Simulation summary

[hybrid DFT (HSE06)] LaZnPO [R-3m]: calculated band gap = 1.95 eV; vs measured: LaZnPO (phase not stated): optical gap 1.7 eV (direct allowed; weak absorption tail below 3 eV, assigned with bulk data and calculations, optical absorption)